At the DFT (r2SCAN) level, Ag6BiPO8 (No. 146) shows a calculated bandgap of 0.00 eV. According to hybrid DFT (HSE06), Mg3S2Te (No. 186) has a calculated bandgap of 2.35 eV. At the hybrid DFT (HSE06) level, CoIn2 (Fddd) (-0.75% uniaxial strain along [001]) shows a calculated bandgap of 0.00 eV. According to r2SCAN+rVV10, TiSn3S2Se4Te2 (No. 156) has a calculated bandgap of 0.00 eV.